First-principles data

hexagonal Nb6CuP2 (P-62m) was studied in AM05, where its formation energy equals -0.48 eV/atom. Within DFT (PBEsol), rhombohedral Ti2Se3 (R-3) is found to have a formation energy of -1.23 eV/atom. Within MACE-MPA-0 (machine-learned potential), a sheet of Li2ReBr6 (P-31m) (1 layer) (remark: not the ground state; doubtful: it includes the strain energy of another functional's geometry) is found to have a formation energy of -1.02 eV/atom. Within MACE-MPA-0+D3(BJ) (machine-learned potential), trigonal Al2InSi3C3N3 (P31m) is found to have a formation energy of -0.66 eV/atom. Within PET-OMat-S (machine-learned potential), orthorhombic Zr6NbRh5 (Immm) is found to have a formation energy of -0.66 eV/atom. Within hybrid DFT (HSE06), rhombohedral Sr3Lu4O9 (R3) is found to have a formation energy of -3.35 eV/atom. Within DFT (LDA), trigonal BaSbAs (P3m1) (remark: doubtful: it includes the strain energy of another functional's geometry) is found to have a formation energy of -0.74 eV/atom. Ti4CP2N (P-3m1) was studied in hybrid DFT (HSE06) (remark: doubtful: it includes the strain energy of another functional's geometry), where its formation energy equals -1.35 eV/atom.